{"compound": "BiScO4", "space_group": "Cmmm", "method": "r²SCAN, from the elastic constants", "polycrystalline longitudinal sound velocity [km s⁻¹]": 6.31, "transverse elastic wave velocity vt of the polycrystalline material [km s⁻¹]": 3.41, "elastic Debye temperature [K]": 469}